Calculated properties

Calculations on the reaction Ir(acac)3 → IrC5H7O2* + C5H7O2* + C5H7O2* (in which further bonds part too; Ir(acac)3 = tris(acetylacetonato)iridium) on bare TiN(100) surface (1.78 nm² of surface per supercell) with RPBE//r2SCAN+rVV10 (remark: r2SCAN+rVV10 missed its lab check on barriers; a structure isn't fully relaxed) yield a transition-state energy (relative to the separated reactants) of 0.72 eV.
Calculations on the reaction [C6H6N]* + MoO2Cl2 → Cl* + [C6H6N]MoO2Cl at a full inhibitor layer of aniline (bound by aniline + OH* → C6H6N* + H2O; 3.6 per nm²), less one molecule per cell, on OH-terminated wz-CoO(0001), 5.7 bridge-bonded OH per nm², a model for cobalt's native oxide (1.40 nm² of surface per supercell) with r2SCAN+rVV10 (remark: not checked against measurements; an unconfirmed saddle) yield a transition-state energy (relative to the separated reactants) of -1.77 eV and an activation barrier (from the adsorbed state) of 0.47 eV.
Calculations on the reaction O-H* + Ru(EtCp)(dmpd) → O-Ru(dmpd)* + EtCpH (Ru(EtCp)(dmpd) = (2,4-dimethylpentadienyl)(ethylcyclopentadienyl)ruthenium) on model native oxide of Mo: a-MoO3, 4.1 OH nm⁻² (1.46 nm² of surface per supercell) with rev-vdW-DF2//r2SCAN+rVV10 (remark: r2SCAN+rVV10 missed its lab check on barriers; a spin crossing wasn't calculated; an approximate top, which may be no true saddle; its electronic state is in doubt; one patch of a glass that a learned potential made; the path was followed in a higher electronic state) yield a transition-state energy (relative to the separated reactants) of -0.06 eV.
Calculations on the reaction [C4H11O3Si]H* + Hf(NMe2)4 → [C4H11O3Si]Hf(NMe2)3* + HNMe2 (Hf(NMe2)4 = tetrakis(dimethylamido)hafnium) at a full inhibitor layer of butyltrihydroxysilane (bound by Si(nBu)(OH)3 → SiC4H11O3* + ½ H2; 5.1 per nm²) on clean ruthenium (0001) surface (1.57 nm² of surface per supercell) with rev-vdW-DF2//r2SCAN+rVV10 (remark: not checked against measurements; an unconfirmed saddle) yield a transition-state energy (relative to the separated reactants) of 1.18 eV and an activation barrier (from the adsorbed state) of 1.75 eV.
Calculations on the reaction [C6H6N]* + HfCl4 → Cl* + [C6H6N]HfCl3 at a full inhibitor layer of aniline (bound by aniline + OH* → C6H6N* + H2O; 4.6 per nm²), less one molecule per cell, on m-HfO2(-111) with surface hydroxyls present as bridging OH (2.3 nm⁻²) and terminal OH (2.3 nm⁻²) (1.31 nm² of surface per supercell) with optB88-vdW//r2SCAN+rVV10 (remark: not checked against measurements; from a constrained structure, not a true saddle; the top may be a constrained point on the way into the layer) yield a transition-state energy (relative to the separated reactants) of -0.18 eV and an activation barrier (from the adsorbed state) of 0.58 eV.
With optB88-vdW//r2SCAN+rVV10, we obtain for the reaction [C8H18O3P]* + Ru(tmm)(CO)3 → [C8H18O3P]Ru(tmm)(CO)2* + CO (Ru(tmm)(CO)3 = tricarbonyl(trimethylenemethane)ruthenium) at a full inhibitor layer of octylphosphonic acid (bound by OctPO3H2 → PC8H18O3* + ½ H2; 5.4 per nm²) on clean copper (111) surface (1.48 nm² of surface per supercell) (remark: not checked against measurements; an inhibitor lifts off the surface, over an unknown barrier; from a constrained structure, not a true saddle) a transition-state energy (relative to the separated reactants) of 6.20 eV and an activation barrier (from the adsorbed state) of 6.65 eV.
Calculations on the reaction O-[C4H12NSi]* + MoO2(acac)2 → O-MoO(acac)2(O[C4H12NSi])* (MoO2(acac)2 = bis(acetylacetonato)dioxomolybdenum) at a full inhibitor layer of bis(dimethylamino)dimethylsilane (bound by SiMe2(NMe2)2 + H* → SiC4H12N* + C2H7N; 1.8 per nm²) on a-Al2O3 slab with 7.2 surface OH per nm² (1.11 nm² of surface per supercell) with optB88-vdW//r2SCAN+rVV10 (remark: not checked against measurements; one patch of a glass that a learned potential made; the slab has a lower form) yield a transition-state energy (relative to the separated reactants) of 1.49 eV and a reaction energy (from the separated reactants to the adsorbed products) of -0.81 eV.
Calculations on the reaction [C5H4N]* + MoO2Cl2 → Cl* + [C5H4N]MoO2Cl* at a full inhibitor layer of pyridine (bound by pyridine → C5H4N* + ½ H2; 4.2 per nm²) on clean platinum (111) surface (1.67 nm² of surface per supercell) with rev-vdW-DF2//r2SCAN+rVV10 (remark: not checked against measurements; an unconfirmed saddle) yield a transition-state energy (relative to the separated reactants) of 1.11 eV.
Calculations on the reaction [C6H5O]* + HfCl4 → Cl* + [C6H5O]HfCl3* at a full inhibitor layer of phenol (bound by phenol → C6H5O* + ½ H2; 2.7 per nm²) on clean tungsten (110) surface (1.48 nm² of surface per supercell) with optB88-vdW//r2SCAN+rVV10 (remark: not checked against measurements; the top may be a constrained point on the way into the layer) yield a transition-state energy (relative to the separated reactants) of -0.67 eV.
Calculations on the reaction MoF6 → MoF4* + F* + F* at a full inhibitor layer of butanal (bound by butanal → C4H7O* + ½ H2; 5.9 per nm²), less one molecule per cell, on bare Mo(110) (1.54 nm² cell) with r2SCAN+rVV10 (remark: not checked against measurements; from a constrained structure, not a true saddle; the inhibitors move aside, over an unknown barrier; the top may be a constrained point on the way into the layer) yield a transition-state energy (relative to the separated reactants) of -1.31 eV.
Calculations on the reaction N-[C6H12BO2]* + Ru(EtCp)2 → N-Ru(EtCp)* + [C6H12BO2]EtCp (Ru(EtCp)2 = bis(ethylcyclopentadienyl)ruthenium) at a full inhibitor layer of pinacolborane (bound by HBpin + H* → BC6H12O2* + H2; 1.7 per nm²), less one molecule per cell, on a-Si3N4 slab terminated by NH2 (4.3 nm⁻²) and NH (4.3 nm⁻²) (1.16 nm² of surface per supercell) with r2SCAN+rVV10 (remark: not checked against measurements; from a constrained structure, not a true saddle; its edge-sharing tetrahedra may be unusually reactive; one patch of a glass that a learned potential made; the slab has a lower form) yield a transition-state energy (relative to the separated reactants) of 5.08 eV and an activation barrier (from the adsorbed state) of 6.20 eV.
With ωB97M-V//r2SCAN+rVV10 with a CCSD(T) cluster correction, we obtain for the reaction Si3H8 → SiH(SiH3)2* + H* (opening one of the surface's Si-Si bonds) on Si(110), with one H on each top Si atom (1.25 nm² cell) (remark: r2SCAN+rVV10 missed its lab check on barriers) a transition-state energy (relative to the separated reactants) of 2.48 eV.